First-principles data

The reaction O-H* + MoCl5 → O-MoCl4* + HCl at a full inhibitor layer of acetylacetone (enol) (bound by Hacac + OH* → C5H7O2* + H2O; 3.6 per nm²), less one molecule per cell, on amorphous Al2O3 with 7.2 OH per nm² (1.11 nm² cell) was studied in r2SCAN+rVV10 (remark: not checked against measurements; a product has no bond to the surface, and might desorb; a surface atom is drawn up, over an unknown barrier; one patch of a glass that a learned potential made; the slab has a lower form), where its reaction energy from the separated reactants to the adsorbed products equals -1.96 eV and its E(separated products) − E(separated reactants) equals -1.59 eV.